DFT results

r2SCAN+U+rVV10 predicts that Rb2Fe2Cl7 (No. 12) has an effective mass of electrons of 25.00 m0. r2SCAN predicts that Mo2GaC (No. 160) has a single-crystal elastic constant C11 of 345 GPa, a single-crystal elastic constant C12 of 106 GPa, a single-crystal elastic constant C13 of 162 GPa, a single-crystal elastic constant C33 of 349 GPa, a single-crystal elastic constant C44 of 143 GPa and a single-crystal elastic constant C14 of -14.2 GPa. r2SCAN+rVV10 gives C12H6Cl2N4O5 (P-1) a hull distance of 569 meV/atom, a cohesive energy of 4.93 eV/atom and a density of 1.75 g cm⁻³. r2SCAN gives Zr4RuRh3 (No. 123) a real part of the dielectric function at 633 nm of -1.3 and an imaginary dielectric function ε_2(633 nm) of 13. r2SCAN predicts that ZrNb5C6 (No. 12) has an E_form of -0.70 eV/atom. r2SCAN gives V6SiP (Pm-3) an E_form of -0.62 eV/atom. r2SCAN gives Ba4GaSn3 (Pmm2) a compression modulus of 29 GPa. r2SCAN predicts that LiSrPdF6 (No. 5) has an effective mass of electrons of 11.00 m0. r2SCAN gives PdPt2In4 (No. 166) (remark: metallic, and in good metals electrons carry most of the heat) a ratio of bulk modulus to shear modulus of 5.80, a speed of longitudinal sound waves of 3.45 km/s, a transverse speed of sound of 1.29 km/s, an average elastic wave velocity v_m of 1.47 km/s, a Debye temperature T_D of 158 K and a minimum lattice thermal conductivity κ_min of 0.44 W/m-K. r2SCAN+rVV10 gives Ba2PrPaS6 (No. 14) a m* of holes at 13° from the normal to (100) of 3.0 m0, a m*_h,b of 3.6 m0 and a hole effective mass at 13° from the c axis of 4.7 m0. r2SCAN+SOC predicts that CsZn2TlSb2 (No. 164) has a spin-splitting energy ΔE (VB) of 0.00 meV, a k-linear spin-splitting coefficient of the valence band of 0.00 eV Å, a conduction-band spin splitting of 0.00 meV and a spin-splitting parameter α of the conduction band of 0.00 eV Å. r2SCAN gives PdAs2O6 (No. 53) an O 2p PDOS per atom integrated over occupied states of 4.9 and an occupied O 2p band center relative to the valence band maximum of -3.96 eV. r2SCAN+U+rVV10 predicts that NH4VO(PO4)·H2O (No. 4) has an elastic shear modulus of 13.8 GPa, an elastic modulus (E) of 34.1 GPa, a Poisson ratio (ν) of 0.23, a density of 2.43 g cm⁻³, an inverse volume compressibility of 8.1 GPa and a universal elastic anisotropy (A_U) of 9.3. r2SCAN+rVV10 predicts that Gd6BCl12 (No. 148) has a Gd local moment of 7.00 Bohr magnetons and a B local moment of -0.20 Bohr magnetons. r2SCAN+rVV10 predicts that Sc5SbTe5 (No. 12) has an imaginary part of the dielectric constant due to interband transitions at 3 eV of 9.9 and an imaginary part of the dielectric constant due to interband transitions at 5 eV of 7.2. r2SCAN predicts that Sr2AgAu (No. 38) has a C_abs/V of a small sphere in water (400–700 nm) of 38 μm²/μm³ and a C_abs/V of a small sphere in water (700–1350 nm) of 8.2 μm²/μm³. HSE06 predicts that K3PaU2As6 (No. 12) has a calculated smallest direct band-gap energy E_g,dir of 1.44 eV. r2SCAN predicts that WMo3 (Fm-3m) has a real part of the dielectric function at 633 nm of 0.87 and an imaginary dielectric function ε_2(633 nm) of 28. r2SCAN gives Pd5Cu2 (No. 15) a Drude plasma frequency of 3.64 eV, a Fermi velocity v_F (rms) of 2.68 ×10⁵ m/s, a bulk resistivity × electron mean free path of 13.4 ×10⁻¹⁶ Ω m², a minimum plasma frequency of 3.14 eV, a maximum Drude plasma frequency of 4.03 eV and a figure of merit ρλ along the optimal transport axis of 11.8 ×10⁻¹⁶ Ω m². r2SCAN gives FeNi4 (No. 87) a Fe 3d PDOS per atom integrated over occupied states of 6.6, a Fe 3d-band center vs. E_F (occupied states) of -3.49 eV, a Ni 3d PDOS per atom integrated over occupied states of 8.8 and a Ni 3d-band center vs. E_F (occupied states) of -2.38 eV. r2SCAN+rVV10 gives C13H7Cl2N2O2 (No. 2) an E_form of 0.01 eV/atom. r2SCAN predicts that KV5S8 (No. 8) has a T_C of 267 K, a T_MF of 562 K, a Curie–Weiss θ of 335 K, a width of the magnon spectrum of 293 meV, a spin-wave stiffness constant D of 803 meV Å² and an A_exch of 2.5 pJ/m. HSE06 gives NbO(PO4) (No. 33) a calculated E_gap of 3.89 eV. r2SCAN gives ZrCo3B (No. 221) a size of the Co NMR quadrupolar coupling C_Q of 17.8 MHz, a maximum cobalt nuclear quadrupole resonance (NQR) frequency of 3.62 MHz, a principal EFG component V_zz at the B site of 0.16 ×10²¹ V/m², a B quadrupolar asymmetry parameter η_Q of 0.00, a size of the B NMR quadrupolar coupling C_Q of 0.154 MHz and a maximum boron nuclear quadrupole resonance (NQR) frequency of 0.077 MHz.